Simulation summary

DFT-PBEsol gives LaCdIn2Al4 (P4/mmm) (+3% uniaxial strain along [110], other dimensions held) a computed bandgap of 0.00 eV.